crystal	system	functional	remark	result
SnO2-Ga2O3-In2O3 glass (15.6 mol% Ga2O3 and 14.3 mol% In2O3, balance SnO2)	-	r²SCAN with HSE06's shift	a learned potential made the glass	refractive index at 633 nm 2.048
Ge33Se23Te23Sb21 glass	-	r²SCAN with HSE06's shift	a learned potential made the glass	refractive index at 1550 nm 4.490
Hf33.33O66.67 glass	B_i, mean over sites	HSE06	this method failed its lab check; a learned potential made the glass	transition level above valence band (+3/+2) 4.44 eV; transition level below conduction band (+3/+2) 1.18 eV; transition level above valence band (+2/+1) 3.71 eV; transition level below conduction band (+2/+1) 1.91 eV; transition level above valence band (+3/+1) 4.07 eV; transition level below conduction band (+3/+1) 1.54 eV
amorphous Si85Ca15 oxynitride with 52% N	-	r²SCAN+rVV10	a learned potential made the glass; this method failed its lab check; its conductivities tend to be low	Allen-Feldman thermal conductivity (600 K) 1.32 W/(m K)
In0.76Ga0.18Zn0.06O1.47 glass	-	r²SCAN+rVV10	a learned potential made the glass	electronic dielectric constant 4.35; static dielectric constant 16.4
Si0.91Ca0.09O1.59N0.22 glass	-	r²SCAN+rVV10	a learned potential made the glass; the cells have voids	Cahill-Pohl minimum thermal conductivity at 300 K 1.1 W/(m K); Cahill-Pohl minimum thermal conductivity at high temperature 1.3 W/(m K); longitudinal speed of sound 6.24 km/s; transverse speed of sound 3.70 km/s
amorphous La68Hf24Si8 oxide	-	r²SCAN+rVV10	a learned potential made the glass	density 6.643 g/cm³; Young's modulus 89.022 GPa; mean coordination of the cations 6.341; mean bond length 2.346 Å; formation energy -3.691 eV/atom
amorphous Sb37Ge14S49	-	r²SCAN+rVV10	a learned potential made the glass	mean Born charge (Ge) 2.40 e; mean Born charge (S) -2.04 e; mean Born charge (Sb) 1.76 e